## AuMg2BaSi (Fmm2)
r2SCAN+rVV10 results
calculated VBM–CBM gap: 0.0 eV

## Tl2MoNaF6 (Fm-3m), Sn replacing Tl, 1/8 substitution
optB88-vdW results
remark: doubtful: the moment doesn't fit the electron count, so bands are partly filled on this k-mesh
total magnetization of the cell: 11.83 μB
maximum atom-resolved spin moment: 2.373 μB

## PtCu4Ca2Ge3 (C222), Si replacing Ge (4-fold site), 1/9 substitution
PBEsol results
energy of substitution: -0.1 eV

## ordered Sr0.7Ca0.3 (P-1), (100) surface plane, thickness t = 11.1 Å
PBEsol results
work function Φ: 2.5 eV

## RhIr3Y2 (R-3m)
SOGGA11 results
V/N: 18 Å3/atom

## Bi2CuCs5 (R-3m), (10-10) surface plane, thickness t = 5.6 Å
r2SCAN results
nearest-neighbor distance averaged over all atoms: 3.277 Å
separation of the film's two opposite outermost atomic planes: 7.643 Å
shortest nearest-neighbor distance: 2.553 Å

## MgBeSe2 (Cm), neutral Se vacancy (next to 2 Be), 48-atom cell
HSE06 results
calculated maximum gap around the Fermi energy: 2.489 eV
calculated occupied-unoccupied gap: 2.489 eV

## Ga4In2Te3S3, Sb replacing Te (next to 1 Ga and 2 In) in a sheet, dopant: Sb, 16.7%
r2SCAN results
remark: doubtful
work function Φ: 5.6 eV

## Cd3Zn2Se2Te3 (R3m), (11-20) surface, 8.7 Å film
Stillinger-Weber (force field) results
E_surf: 0.7 J m-2

## Sc5MgSe6 (C2/m), neutral Se self-interstitial, 36-atom supercell
PBEsol results
electronic density of states near the Fermi level (within about 0.4 eV): 0.482 states/eV per atom

## BiTl5Se4 (C2/m), (010) surface plane, thickness t = 4.3 Å
HSE06 results
calculated direct band gap: 2.030 eV

## ordered Cd0.25Zn0.75Te (Cm), (010) surface plane, thickness t = 10.9 Å
HSE06 results
calculated direct band gap: 2.403 eV

## Ag2TeI6 (P-31m), ultrathin sheet, 2-layer
r2SCAN results
ionization energy: 6.0 eV

## Pd2La2Mg3 (C2/m), (100) surface plane, thickness t = 4.8 Å
PBEsol results
work function Φ: 2.8 eV

## Ni4Pd (C2/m), (100) surface plane, thickness t = 3.6 Å
PBEsol+SOC results
net magnetization: 0.7 μ_B/atom

## Co2Ge3O8 (C2/m), (110) surface, 14.7 Å film
r2SCAN results
E_surf: 1.2 J m-2

## Fe5Al2Si (Fmmm), neutral Si-on-Al antisite, 32-atom cell, from the pure elements
PET-OMat-S (machine-learned potential) results
energy of formation: -0.4 eV

## ordered Mg0.5Zn0.5Rh2Ga (P4/mmm)
PET-OMAD-S (machine-learned potential) results
V/N: 13 Å3/atom

## Nb4GeSe8 (P-1)
LDA results
electronic density of states near the Fermi level (within about 0.4 eV): 0.525 states/eV per atom

## ScSbSeTe2, sheet
LDA results
ionization energy: 5.4 eV

## ordered Ge0.75Si0.25C (Pm), neutral antisite C on the Ge sublattice (1-fold site), pure-element reservoirs, 32-atom supercell
PBEsol results
energy of formation: 1.4 eV

## lithium yttrium tetrafluoride (I41/a), (101) surface plane, thickness t = 9.3 Å
HISS results
remark: doubtful: it includes the strain energy of another functional's geometry
E_surf: 1.1 J m-2

## Al2PdPt8 (P-1), neutral Pt vacancy (site 4 of 4), pure-element reservoirs, 33-atom supercell
PBEsol results
energy of formation: 1.5 eV

## IrZnLa2O6 (P21/c), (010) surface plane, thickness t = 8.6 Å
r2SCAN+D3(BJ) results
electron affinity (EA): 4.4 eV

## As5P (Aem2), ultrathin sheet, 2-layer
rev-vdW-DF2 results
remark: doubtful
electron affinity (EA): 4.2 eV

## Sn2TaSSe5 (P3m1), Pb replacing Sn (next to 6 Se), 1/8 substitution
r2SCAN+D3(BJ) results
cell parameter a: 3.701 Å
unit cell dimension c: 18.51 Å
⟨d_NN⟩ (dopant site, 6-fold coordination): 2.760 Å
change in average atomic volume: 0.573 %

## ordered Hf0.8Ti0.2N (I4/m), (110) surface plane, thickness t = 5.0 Å
HSE06 results
remark: doubtful: it includes the strain energy of another functional's geometry
E_surf: 2.3 J m-2

## Ru3Co2Al5 (P2/m)
WC results
remark: doubtful: it includes the strain energy of another functional's geometry
formation energy from the elements: -0.6 eV per atom

## Ti2PSe2 (R-3m)
r2SCAN+D3(BJ) results
formation energy from the elements: -1.3 eV per atom

## Co2PrB2 (I4/mmm), (101) surface plane, thickness t = 9.9 Å
PBEsol+SOC results
net magnetization: 0.4 μ_B/atom

## AlCuSTe (I212121), N replacing S, 1/8 substitution
PBEsol+D3(BJ) results
remark: doubtful: it includes the strain energy of another functional's geometry
energy of substitution: 1.4 eV

## PbB2ZrO6 (R-3)
BEEF-vdW results
calculated maximum gap around the Fermi energy: 4.119 eV
calculated occupied-unoccupied gap: 4.119 eV